DFT results

the reaction CHCCHCCCHCHO* + O* → CHCCHCCCHCO* + OH* on Ru(10-11) | optB88-vdW//rev-vdW-DF2 (remark: not checked against measurements) | reaction energy for separately adsorbed reactants and products: 0.04 eV